Within HISS, the Si dangling bond backed by N_2O, with added Br, in the interface region of Si$_4$O$_5$N$_2$ on a Si(001) substrate (within non-crystalline Si$_4$O$_5$N$_2$, 1.9 Å from interface no. 1) (remark: one site in one model; shallow levels aren't counted; a lower structure may be missing) is found to have a charge state stable for all Fermi levels in the Si band gap of 0.00 e.
A C atom (in a molecule with no bond to the surface; bonded to 3 H and C) of intact adsorbed HexSH on Si(100)(2×1) with 0.5 ML OH and 0.5 ML H paired on each dimer, with OH confined to one side of the row (surface coverage 0.85 nm⁻²) was studied in r2SCAN ΔSCF on r2SCAN+rVV10 geometries (remark: its lab check passed, but had no case like this; the surface is metastable, as it has a lower form), where its binding energy E$_b$ of the carbon 1s level with respect to the vacuum level of the surface without adsorbates (calibrated to one measured line) equals 289.22 eV.